the reaction MoO2(acac)2* + H* → MoO2(acac)* + Hacac* on Mo(321) precovered with 7.8 H per nm² (1.67 nm² cell, Hacac: acetylacetone (enol), acac: acetylacetonate) was studied in optB88-vdW//rev-vdW-DF2 (remark: the same calculation in rev-vdW-DF2 missed its lab check on clean surfaces' barriers; the barrier may be far too high, as the path may not begin at the reactant's lowest pose; DFT didn't follow the whole path), where its activation barrier from reactants adsorbed at infinite separation equals 1.47 eV.
Within RPBE//rev-vdW-DF2, the reaction Ni(iPr-dad)* + O* → Ni* + CH3CH(CH3)NCH(O)CHNCH(CH3)CH3* on Ni(111) (iPr-dad: 1,4-diisopropyl-1,4-diazabutadiene) (remark: the saddle is only one stage's, and another may be higher; DFT didn't follow the whole path) is found to have an activation barrier from reactants adsorbed at infinite separation of 1.93 eV.
Within r2SCAN+rVV10//rev-vdW-DF2, cyclo[C(O)CH₂CH₂CCHCH₂CH₂CH]* + O* → cyclo[C(O)CCH₂CH₂CHCCH₂CH₂]* + OH* on Pt(111) (remark: the same calculation in rev-vdW-DF2 missed its lab check) is found to have an activation barrier from reactants adsorbed at infinite separation of 1.18 eV.
Within r2SCAN+rVV10//rev-vdW-DF2, the Langmuir–Hinshelwood step RuOF₄* + Zn* → RuOF₃* + ZnF* on the (0001) surface of Ru precovered with 15.7 Zn per nm² (supercell area of 1.02 nm²) (remark: the same calculation in rev-vdW-DF2 missed its lab check on clean surfaces' barriers; an adsorbed state may be short-lived; the path may rise further; the barrier may be too low, as DFT didn't follow the whole path; a lower minimum lies just before the saddle; only an estimate, as no saddle converged; the top lies below the separated reactants or products) is found to have an activation barrier from reactants adsorbed at infinite separation of -0.16 eV.
Ta(CH₃)₃Cl₂* + H* → Ta(CH₃)₂Cl₂* + CH₄* on Si-terminated TaSi₂(10-12) with a H precoverage of 13.8 per nm² (supercell area of 1.53 nm²) was studied in optB88-vdW//rev-vdW-DF2 (remark: the same calculation in rev-vdW-DF2 missed its lab check on clean surfaces' barriers; the surface itself rearranges; the layer rearranges into a higher form than its reference, and a lower one may exist), where its activation barrier from reactants adsorbed at infinite separation equals 1.42 eV.
Cl abstraction by adsorbed Al(N(CH₃)₂)2 from CuCl* on Al/Cu-terminated η2-CuAl(001) (lattice axes ordered b < c < a), forming Al(N(CH₃)₂)2Cl* and Cu* was studied in r2SCAN+rVV10//rev-vdW-DF2 (remark: the same calculation in rev-vdW-DF2 missed its lab check), where its activation barrier from reactants adsorbed at infinite separation equals 1.18 eV.
the reaction Mo(N(CH3)2)2* + H* → Mo(N(CH3)2)* + HN(CH3)2* on Mo/Si-terminated tetragonal MoSi2(110) was studied in r2SCAN+rVV10//rev-vdW-DF2 (remark: the same calculation in rev-vdW-DF2 missed its lab check; the saddle is only one stage's, and another may be higher; DFT didn't follow the whole path), where its activation barrier from reactants adsorbed at infinite separation equals 1.23 eV.
Within rev-vdW-DF2, the H₂O* + O* → 2 OH* reaction on rhodium (211) predosed to 7.5 O per nm² (supercell area of 1.07 nm²) (remark: this method missed its lab check on clean surfaces' barriers; the layer rearranges into a higher form than its reference, and a lower one may exist) is found to have an activation barrier from reactants adsorbed at infinite separation of 0.17 eV, a reverse barrier referenced to the products adsorbed separately of 0.89 eV and a change in apparent activation energy relative to the clean surface, both measured from the gas phase of 1.20 eV.
the reaction IrCl(CO)3* + Si* → Ir(CO)3* + SiCl* on Si-terminated IrSi(011) (axes b < a < c) precovered with 7.6 Si per nm² (supercell area of 1.57 nm²) was studied in optB88-vdW//rev-vdW-DF2 (remark: the same calculation in rev-vdW-DF2 missed its lab check on clean surfaces' barriers; an adsorbed state may be short-lived; it may split as it lands; the path may rise further; only an estimate, as no saddle converged), where its activation barrier from reactants adsorbed at infinite separation equals 0.86 eV.
the reaction Ni(CH2CHCH2)(Cp)* + H* → Ni(Cp)* + CH3CHCH2* on Al-terminated Ni2Al3(10-11) was studied in optB88-vdW//rev-vdW-DF2 (remark: the same calculation in rev-vdW-DF2 missed its lab check; only an estimate, as no saddle converged), where its activation barrier from reactants adsorbed at infinite separation equals 1.14 eV.
Al-to-Ta transfer of CH₃CH(CH₂)CH₃ on Al-terminated Al₃Ta(110) (Al(CH₃CH(CH₂)CH₃)3Br* + TaBr₄* → Al(CH₃CH(CH₂)CH₃)2Br* + Ta(CH₃CH(CH₂)CH₃)Br₄*) was studied in RPBE//rev-vdW-DF2 (remark: a much lower path may exist), where its activation barrier from reactants adsorbed at infinite separation equals 2.21 eV.
the reaction Ir(cod)(Cp)* + O* → Ir(cod)* + cyclo[CH(O)CHCHCHCH]* on Ir(100) (cod: 1,5-cyclooctadiene) was studied in r2SCAN+rVV10//rev-vdW-DF2 (remark: the same calculation in rev-vdW-DF2 missed its lab check; the path may rise further; the barrier may be too low, as DFT didn't follow the whole path; only an estimate, as no saddle converged), where its activation barrier from reactants adsorbed at infinite separation equals 0.14 eV.